DFT results

| Crystal | Symmetry | Functional | Result |
|---|---|---|---|
| NiPd2O3 | Pnma | r2SCAN+U | maximum atomic magnetic moment μ_max 1.59 μB; magnetisation μ0M 0.00 T; lowest energy among non-FM spin configurations, referenced to FM -8 meV per magnetic atom |
| Mg6As | Cmcm | r²SCAN | net spin moment 0.00 μB per atom |
| BiCuNi2O6 | C2/m | r2SCAN+U+rVV10 | maximum atomic magnetic moment μ_max 1.54 μB; magnetisation μ0M 0.00 T; lowest energy among non-FM spin configurations, referenced to FM -116 meV per magnetic atom |
| Al7O2F17 | C2/c | G0W0 from r2SCAN | minimum direct G0W0 band gap (r2SCAN starting point) 9.57 eV; ΔEg (direct minus fundamental, G0W0 from r²SCAN) 0.07 eV |